Within r2SCAN+rVV10, LiNbO3-type zinc metastannate (11-20) in R3c, No. 161 is found to have an electron affinity Eea calculated with a semilocal XC functional of 5.79 eV and an ionisation potential from a semi-local functional of 7.79 eV.